Within r2SCAN, neutral interstitial N (N_i) in RuPdSi4 in R-3m (24 atoms per supercell) is found to have an average DOS within approximately ±0.4 eV of the Fermi level of 0.265 states/eV per atom.